At the DD-PBE0 on HSE06 geometries level, the (Sc$_\text{Zr}$ + Al$_\text{Zr}$) complex in baddeleyite (zirconium oxide) (charge -1, spin 1/2, about C1 symmetry, nucleus: Zr with 7 O at 2.05 to 2.31 Å, 2.31 Å from the atom with the most spin) (remark: this charge is never the stable one; the isotropic part is numerically unsure by about 3 MHz; the isotropic part lacks core polarization) shows an isotropic hyperfine parameter a for zirconium-91 of 8.98 MHz.